{"compound": "gaseous CClI3", "system": "name: chlorotriiodomethane", "method": "ωB97M-V//ωB97X-D3(BJ)", "IE_v [eV]": 9.20}
{"compound": "gaseous ZnH(SMe)", "system": "name: hydrido(methanethiolato)zinc", "method": "PBE0-D3(BJ)//ωB97X-D3(BJ)", "remark": "not checked against measurements", "IE_v [eV]": 8.83, "adiabatic ionization potential [eV]": 8.66, "adiabatic electron affinity [eV]": 0.19, "anion VDE [eV]": 1.02}
{"compound": "gaseous InH2Ph", "system": "name: dihydrido(phenyl)indium", "method": "PBE0-D3(BJ)//ωB97X-D3(BJ)", "remark": "not checked against measurements", "IE_v [eV]": 9.09, "adiabatic ionization potential [eV]": 8.36, "vertical electron affinity [eV]": 0.44, "adiabatic electron affinity [eV]": 0.68, "anion VDE [eV]": 1.32}
{"compound": "gaseous SnH2", "system": "name: tin dihydride", "method": "ωB97M-V//ωB97X-D3(BJ)", "remark": "not checked against measurements", "IE_v [eV]": 8.94, "adiabatic IE to a weakly bound cationic complex of fragments [eV]": 7.72, "vertical electron affinity [eV]": 1.10, "adiabatic electron affinity [eV]": 1.14, "anion VDE [eV]": 1.12}
{"compound": "gaseous InMe(OtBu)", "system": "name: (tert-butoxo)(methyl)indium", "method": "ωB97M-V//ωB97X-D3(BJ)", "remark": "not checked against measurements", "IE_v [eV]": 7.31, "adiabatic ionization potential [eV]": 6.30, "vertical electron affinity [eV]": 1.35, "adiabatic electron affinity [eV]": 1.77, "anion VDE [eV]": 1.97}
{"compound": "gaseous ZrMe", "system": "name: methylzirconium", "method": "B2GP-PLYP-D3(BJ)//ωB97X-D3(BJ)", "remark": "not checked against measurements; a ground state's spin is unsure; spin-contaminated", "IE_v [eV]": 6.10, "adiabatic ionization potential [eV]": 6.08, "vertical electron affinity [eV]": 0.54, "adiabatic electron affinity [eV]": 0.60}
{"compound": "gaseous Mo(N2)", "system": "name: (dinitrogen)molybdenum", "method": "B2GP-PLYP-D3(BJ)//ωB97X-D3(BJ)", "IE_v [eV]": 6.92}
{"compound": "gaseous HfCl3(OH)", "system": "name: trichloro(hydroxo)hafnium", "method": "B2GP-PLYP-D3(BJ)//ωB97X-D3(BJ)", "remark": "not checked against measurements", "IE_v [eV]": 11.50, "adiabatic ionization potential [eV]": 11.06, "adiabatic electron affinity [eV]": 0.59, "anion VDE [eV]": 2.08}
{"compound": "gaseous ZrCl3(NSi2H6)", "system": "name: trichloro(disilylamido)zirconium", "method": "ωB97M-V//ωB97X-D3(BJ)", "remark": "not checked against measurements", "IE_v [eV]": 10.30, "adiabatic ionization potential [eV]": 9.51, "vertical electron affinity [eV]": 0.75, "adiabatic electron affinity [eV]": 1.45, "anion VDE [eV]": 2.13}
{"compound": "gaseous acac", "system": "name: the neutral radical of the acetylacetonato ligand", "method": "PBE0-D3(BJ)//ωB97X-D3(BJ)", "remark": "not checked against measurements", "IE_v [eV]": 9.45, "adiabatic IP (cation undergoes rearrangement) [eV]": 8.37, "vertical electron affinity [eV]": 2.43, "anion VDE [eV]": 2.92}
{"compound": "gaseous SeHBr", "system": "name: bromohydridoselenium", "method": "ωB97M-V//ωB97X-D3(BJ)", "remark": "not checked against measurements", "IE_v [eV]": 9.32, "adiabatic ionization potential [eV]": 9.25, "vertical electron affinity [eV]": 0.58, "adiabatic electron affinity [eV]": 1.83, "anion VDE [eV]": 3.06}
{"compound": "gaseous PhCF3", "system": "name: trifluoromethylbenzene", "method": "r2SCAN-D4//ωB97X-D3(BJ)", "remark": "this method's mean absolute error is over its lab check's limit", "IE_v [eV]": 9.67}
{"compound": "gaseous SnH3(vinyl)", "system": "name: trihydrido(vinyl)tin", "method": "PBE0-D3(BJ)//ωB97X-D3(BJ)", "remark": "not checked against measurements", "IE_v [eV]": 9.93, "adiabatic IP (cation undergoes rearrangement) [eV]": 7.61}
{"compound": "gaseous FeBr(CO)", "system": "name: bromo(carbonyl)iron", "method": "CCSD(T)//ωB97X-D3(BJ)", "remark": "not checked against measurements", "IE_v [eV]": 8.66, "adiabatic ionization potential [eV]": 8.10, "vertical electron affinity [eV]": 1.44, "adiabatic electron affinity [eV]": 1.69, "anion VDE [eV]": 1.78}
{"compound": "gaseous Ni(EtCp)F", "system": "name: (ethylcyclopentadienyl)fluoronickel", "method": "B2GP-PLYP-D3(BJ)//ωB97X-D3(BJ)", "remark": "not checked against measurements", "IE_v [eV]": 8.64, "adiabatic ionization potential [eV]": 8.36}
{"compound": "gaseous WCl(NH2)", "system": "name: amidochlorotungsten", "method": "PBE0-D3(BJ)//ωB97X-D3(BJ)", "remark": "not checked against measurements; a ground state's spin is unsure", "IE_v [eV]": 7.88, "adiabatic ionization potential [eV]": 7.28, "vertical electron affinity [eV]": 0.92, "adiabatic electron affinity [eV]": 1.05}
{"compound": "gaseous AlBr3(SMe2)", "system": "name: tribromo(dimethyl sulfide)aluminium", "method": "B2GP-PLYP-D3(BJ)//ωB97X-D3(BJ)", "remark": "not checked against measurements", "IE_v [eV]": 9.86, "adiabatic ionization potential [eV]": 9.36, "AEA (anion consists of loosely bound fragments) [eV]": 1.22, "VDE (anion optimizes to a loose complex of fragments) [eV]": 4.89}
{"compound": "gaseous TiF3(NH2)", "system": "name: amidotrifluorotitanium", "method": "CCSD(T)//ωB97X-D3(BJ)", "remark": "not checked against measurements", "IE_v [eV]": 10.94, "adiabatic ionization potential [eV]": 10.18, "vertical electron affinity [eV]": 0.35, "adiabatic electron affinity [eV]": 1.17}
{"compound": "gaseous ZnS", "system": "name: zinc monosulfide", "method": "r2SCAN-D4//ωB97X-D3(BJ)", "remark": "not checked against measurements", "IE_v [eV]": 8.69, "adiabatic ionization potential [eV]": 8.66, "vertical electron affinity [eV]": 2.47, "anion VDE [eV]": 2.56}
{"compound": "gaseous HfI(NMe2)3", "system": "name: tris(dimethylamido)iodohafnium", "method": "PBE0-D3(BJ)//ωB97X-D3(BJ)", "remark": "not checked against measurements", "IE_v [eV]": 7.74, "adiabatic ionization potential [eV]": 7.32}
{"compound": "gaseous NiCp", "system": "name: (cyclopentadienyl)nickel", "method": "PBE0-D3(BJ)//ωB97X-D3(BJ)", "IE_v [eV]": 6.71, "adiabatic ionization potential [eV]": 6.77}
{"compound": "gaseous AlMe(acac)", "system": "name: (acetylacetonato)(methyl)aluminium", "method": "B2GP-PLYP-D3(BJ)//ωB97X-D3(BJ)", "remark": "not checked against measurements", "IE_v [eV]": 6.05, "adiabatic ionization potential [eV]": 4.84, "vertical electron affinity [eV]": 0.28}
{"compound": "gaseous ZrHCl3", "system": "name: trichlorohydridozirconium", "method": "B2GP-PLYP-D3(BJ)//ωB97X-D3(BJ)", "remark": "not checked against measurements", "IE_v [eV]": 11.28, "adiabatic IP (cation undergoes rearrangement) [eV]": 9.92, "vertical electron affinity [eV]": 0.90, "adiabatic electron affinity [eV]": 1.40, "anion VDE [eV]": 1.88}
{"compound": "gaseous ZrCl3(OMe)", "system": "name: trichloro(methoxo)zirconium", "method": "CCSD(T)//ωB97X-D3(BJ)", "remark": "not checked against measurements", "IE_v [eV]": 11.49, "adiabatic ionization potential [eV]": 10.75, "vertical electron affinity [eV]": 0.13, "adiabatic electron affinity [eV]": 0.94, "anion VDE [eV]": 1.83}